Calculated properties

WRu3 (100) surface (space group I4/mmm, #139), t_film = 7.6 Å; AM05; work function Φ: 4.30 eV
Ta5VCr2 (space group I4/mmm); AM05 (remark: doubtful: it includes the strain energy of another functional's geometry); ΔH_mix relative to V3Cr (P4/mmm) and Ta3Cr (P4/mmm): 18.41 meV per atom
Ga4Se3S (space group Cm); HSE06+D3(BJ); bulk elastic modulus: 38 GPa
ZrPd2O6 (space group P-31m, #162), palladium-site platinum, site fraction 1/6; r²SCAN; calculated largest spacing between adjacent energy levels near the Fermi level: 1.398 eV; calculated energy separation between the highest filled and lowest empty states: 1.398 eV
VNiGa (space group I4mm); r²SCAN+rVV10; formation energy from the elements: -0.29 eV atom⁻¹
FePt4Ni3 (space group I4/mmm, #139); PET-OMat-S (machine-learned potential); G_H: 90.29 GPa; VRH Young's modulus: 216.9 GPa; elastic tensor component C11: 208.7 GPa; elastic tensor component C12: 76.65 GPa; elastic tensor component C13: 80.85 GPa; elastic tensor component C33: 195.7 GPa
CeCoSi2 (space group Cmcm, #63), silicon-site aluminum (3-fold site), site fraction 1/16; r²SCAN; length of lattice vector a: 4.057 Å; lattice parameter b: 16.42 Å; c-axis length: 4.023 Å; average bond length at the dopant site (3 nearest neighbors): 2.428 Å; volume change per atom: 0.884 %
Pu4S3OF4 (space group I-42m, #121); SevenNet-l3i5 (machine-learned potential); V/N: 19.0 A^3/atom
BiAsSe (110) surface (space group Pnma, #62), t_film = 8.7 Å; HSE06; calculated E_g: 1.36 eV
Y2FeIr4P3 (space group P-4m2, #115), iron-site nickel, site fraction 1/4; PBEsol+DMFT; largest persistent d-electron local moment in the paramagnet: 2.244 μB; instantaneous d-shell moment (maximum over sites): 2.539 μB
Ti2Ru (space group I4/mmm, #139), titanium-site vanadium, site fraction 1/18; LDA; electronic DOS in a window of about ±0.4 eV centered on the Fermi energy: 0.957 states/eV per atom
K3F2Br (100) surface (space group Immm, #71), t_film = 10.7 Å; HSE06; conduction band minimum below the vacuum level: 1.07 eV
Ca3Sn (0001) surface (space group P6_3/m, #176), t_film = 11.0 Å; HSEsol; electronic DOS in a window of about ±0.2 eV centered on the Fermi energy: 0.614 states/eV per atom
Sc2InS (space group R-3m), (11-20) surface, 7.1 Å film; MVS; electronic DOS in a window of about ±0.2 eV centered on the Fermi energy: 0.636 states/eV per atom
M'-type yttrium tantalate, yttrium-site niobium, site fraction 1/4; r²SCAN; total spin magnetic moment of the cell: 2 μB
Y2Co3Ge (10-10) surface (space group P6_3/mmc, #194), t_film = 9.0 Å; PBEsol; calculated E_g: 0.00 eV
rocksaline MgMoN2, molybdenum-site lanthanum, site fraction 1/8; MACE-MPA-0 (machine-learned potential); ΔE_sub: 2.49 eV
Mg2Cr2O7 (space group C2/m, #12); HSEsol; maximum local spin moment: 1.010 μB
Co (cobalt) (space group R-3m, #166), (0001) surface plane, t_film = 22.6 Å; r²SCAN+rVV10 (remark: doubtful: it includes the strain energy of another functional's geometry); surface energy γ: 2.59 J/m^2; vs observed: Co (Fm-3m): mean surface energy = 2.282 J/m² (high temperature, near melting point)
MoV3S8 (space group P1), N substituting for S (site 5 of 8), 1 in 16; HSE06+D3(BJ); total spin magnetic moment of the cell: 3 μB; maximum local spin moment: 0.958 μB
Sr2Pt4AlGe3 (space group P-4m2), In substituting for Ge (4-fold site), 1 in 12; HSE06; ΔE_sub: 0.26 eV
GaAl2As3 (space group Pm, #6), aluminum-site zinc (site 4 of 4), doped with 12.5% zinc; r²SCAN; length of lattice vector a: 6.924 Å; lattice parameter b: 4.002 Å; c-axis length: 9.863 Å; average bond length at the dopant site (4 nearest neighbors): 2.448 Å; volume change per atom: -0.242 %
Hf2NbCN2 (space group I4mm, #107), hafnium-site titanium (next to 4 C and 2 N), site fraction 1/10; HISS; electronic DOS in a window of about ±0.4 eV centered on the Fermi energy: 0.251 states/eV per atom
WCo3Al2 (101) surface (space group P4/mmm, #123), t_film = 7.9 Å; optB88-vdW; electronic DOS in a window of about ±0.2 eV centered on the Fermi energy: 0.815 states/eV per atom
Sr2Cu4GeP3 (space group P-4m2); r²SCAN+SOC; electronic DOS in a window of about ±0.4 eV centered on the Fermi energy: 0.290 states/eV per atom
SnGe5Si2 (space group Pm, #6), neutral antisite germanium on the tin sublattice, 32-atom supercell, referenced to the pure elements; HSE06 (remark: doubtful: it includes the strain energy of another functional's geometry); defect formation enthalpy ΔH_f: -0.38 eV
In2PAs (010) surface (space group Cm, #8), t_film = 8.5 Å; HSE12 (remark: doubtful: it includes the strain energy of another functional's geometry); surface energy γ: 0.61 J/m^2
MgGa2 (space group I4/mmm), (110) surface, 8.6 Å film; r²SCAN+SOC; work function Φ: 3.81 eV
Ti3Sn (space group Pm-3m, #221), tin-site niobium, site fraction 1/8; HSE06; electronic DOS in a window of about ±0.4 eV centered on the Fermi energy: 0.860 states/eV per atom
Ta2Nb3Ge (space group Cmmm); PET-OMat-S (machine-learned potential); formation energy from the elements: -0.13 eV atom⁻¹
MgNiIn5 (space group P4/mmm, #123), neutral nickel vacancy defect, 28 atoms per supercell; LDA; electronic DOS in a window of about ±0.4 eV centered on the Fermi energy: 0.432 states/eV per atom
Nb3SnS6 (space group P6_322, #182), niobium-site tantalum (site 2 of 2), site fraction 1/12; SG4; electronic DOS in a window of about ±0.4 eV centered on the Fermi energy: 0.334 states/eV per atom